* otherwise H-covered Si(111), those unreacted Si-H bonds that were held in place (5 per cell) around the step SiH2Cl2(g) → SiHCl2* + H* (at two neighbouring top atoms (bare Si and bare Si)), 1.2 nm² cell: finite-field PBEsol (remark: not checked against measurements; the product may have lower forms; each bond is taken as a local mode) total integrated IR intensity of their stretching bands after the step (out-of-plane polarization) 35 km/mol